Simulation summary

Q: What does B3LYP-D4/C-PCM give for the first transition state in the aqueous cleavage of the Sn-O bond of SnF3-OSi(OH)3 (a cluster model of a silicate of Sn) by H2O2 (keeping its O-O bond) (3 further explicit waters, etchant at 1 mol/L, a path on which the metal first binds the new group; at this point: Sn-O forms)?
A: The Sn(central)–O(leaving) bond length is 1.983 Å, the imag. freq. (abs. value) is 48 cm-1, the r(Sn–O, forming) is 2.652 Å and the angle between the incoming and leaving groups at the reaction center is 89 deg.

Task: estimate the B3LYP-D4/C-PCM result for the transition state in the aqueous cleavage of the Sn-O bond of Sn(OH)3-OZn(OH)(H2O)2 (a cluster model of an oxide of In, Ga, Zn or Sn, such as IGZO or ITO) by acid hydrolysis with H3O⁺ (3 further explicit waters, etchant at 1 mol/L, hydrolysis; at this point: Sn-O breaks and H transfer).
Answer: Sn(central)–O(leaving) bond length 2.457 Å and imag. freq. (abs. value) 1082 cm-1

Task: estimate the B3LYP-D4/C-PCM result for the first transition state in the aqueous cleavage of the Sn-O bond of SnF3-OSi(OH)3 (a cluster model of a silicate of Sn) by HF (3 further explicit waters, etchant at 1 mol/L, a path on which the metal first binds the new group; at this point: Sn-F forms).
Answer: Sn(central)–O(leaving) bond length 1.999 Å, imag. freq. (abs. value) 107 cm-1, r(Sn–F, forming) 2.586 Å and angle between the incoming and leaving groups at the reaction center 84 deg